Calculated properties

r²SCAN gives ZrNi2Be3 in P6/mmm a density ρ of 5.75 g/cm3, an E_coh of 4.75 eV per atom and a N(E_F) of 0.759 per eV per atom.